First-principles data

Task: estimate the HSE06 hybrid DFT result for a selenium-on-sulfur substitution (Se_S) in HgAg2GeSTe3 (Cm, no. 8) (1/4 substitution).
Answer: substitution energy E_sub -0.02 eV

Q: What does r2SCAN meta-GGA give for Hg substituting for Cd (site 2 of 2) in Mg3Cd3Zn2Se8 (P-4) (1 in 6)?
A: The substitution energy E_sub is 1.05 eV.

Q: What does MACE-MPA-0 (machine-learned potential) give for TiCo2 (Pnma)?
A: The ΔH_f is -0.30 eV/atom.

Task: estimate the DFT (PBEsol) result for a film, in (110) orientation, of Al5NiCo2Ir2 (thickness ≈ 8 Å, indexed as {101} in the underlying tetragonal cell, Ag substituted for the outermost Al).
Answer: work function φ 4.49 eV

Task: estimate the DFT (PBEsol) result for Hf3ZrIn4N8 (I4mm).
Answer: ΔH_f -0.78 eV/atom

Task: estimate the HSE06 hybrid DFT result for PtRu (R-3m, no. 166) (remark: doubtful: it includes the strain energy of another functional's geometry).
Answer: ΔH_f -0.01 eV/atom

Q: What does r2SCAN meta-GGA give for a neutral palladium vacancy defect (Vac_Pd) (site 3 of 3) in ZnAg4Pd5 (P4/mmm, no. 123) (supercell size: 40 atoms)?
A: The average outward displacement of the defect's nearest neighbors is -0.040 Å and the maximum host-atom displacement is 0.068 Å.

Q: What does HSE06 hybrid DFT give for ZnCaPH(11-20) surface (P63mc, no. 186) (9.9 Å thick film)?
A: The height difference between the highest and lowest nuclei in the film is 8.249 Å and the min. internuclear distance is 1.654 Å.

Q: What does r2SCAN meta-GGA give for Mn2Ge (Fmmm)?
A: The length of lattice vector a is 5.294 Å, the b-axis length is 5.296 Å, the c-axis lattice parameter is 13.08 Å, the density is 6.612 g/cm^3, the average nearest-neighbor distance ⟨d_NN⟩ is 2.561 Å and the average distance between Ge and its 9 nearest neighbours is 2.621 Å.

Task: estimate the MACE-MPA-0 (machine-learned potential) result for a neutral zirconium vacancy defect (Vac_Zr) in ZnCu4Zr (F-43m, no. 216) (24-site supercell, all Δμ = 0 relative to the elemental phases).
Answer: ΔE_f 2.06 eV

Q: What does r2SCAN meta-GGA give for a gallium-on-germanium substitution (Ga_Ge) in Rh3Y2Ge (R-3m, no. 166) (1/4 substitution)?
A: The length of lattice vector a is 5.575 Å, the c-axis lattice parameter is 11.82 Å, the average distance from the dopant site to its 6 nearest neighbors is 2.555 Å and the per-atom volume change ΔV/V_0 is 0.127 %.

Task: estimate the PBEsol+DMFT result for CoAg2Al2 (Fmmm).
Answer: calculated bandgap 0.00 eV

Q: What does r2SCAN+SOC give for Cu2ThBa2S5(010) surface (C2/m, no. 12) (8.1 Å thick film) (remark: doubtful: it includes the strain energy of another functional's geometry)?
A: The E_surf is 0.77 J/m2.

Task: estimate the r2SCAN meta-GGA result for Zr3Hf3GeSi2 (P-62m, no. 189).
Answer: length of lattice vector a 7.382 Å, c-axis lattice parameter 3.731 Å, density 8.844 g/cm^3, average nearest-neighbor distance ⟨d_NN⟩ 2.779 Å and average distance between Hf and its 11 nearest neighbours 3.067 Å

Task: estimate the r2SCAN meta-GGA result for Zn4Ag4Au5(110) surface (I4/m, no. 87) (7.1 Å thick film) (remark: doubtful).
Answer: electronic density of states near the Fermi level (within about 0.2 eV) 0.276 states/eV per atom

Task: estimate the DFT (PBEsol) result for In2Pd (Fm-3m, no. 225).
Answer: ΔH_f -0.41 eV/atom